Calculated properties

According to r²SCAN, Bi₄V₂O₁₁ [P2/c] has a calculated band gap of 2.37 eV. At the r2SCAN+rVV10 level, K₄TlNp₃Se₈ [R-3m] shows a calculated band gap of 0.00 eV. According to HSE06, KGdZnSe3 [Cmcm] has a calculated band gap of 3.00 eV. According to HSE06, Na₂CoU₂(C₂O₄)₆·4H₂O [P-1] has a calculated band gap of 3.25 eV. At the r²SCAN level, Ti₃VIr₂ [Pmmm] shows a calculated band gap of 0.00 eV. According to r²SCAN, Ca₂Pd₃PtSi₄ [P-4m2] has a calculated band gap of 0.00 eV. At the r²SCAN level, V₃NiAu [I4mm] shows a calculated band gap of 0.00 eV. At the HSE06 level, ZrCoAs [Pnma] shows a calculated band gap of 0.00 eV. According to HSE06, Pr(OH)3 [P63/m] (remark: 4f levels left out) has a calculated band gap of 5.39 eV. At the HSE06 level, RhF₃ [Cmc2₁] shows a calculated band gap of 2.66 eV. At the r²SCAN level, Sc₅MgAl₃ [P6₃/mcm] shows a calculated band gap of 0.00 eV. According to HSE06, NaInAs₂O₇ [C2/c] has a calculated band gap of 4.63 eV.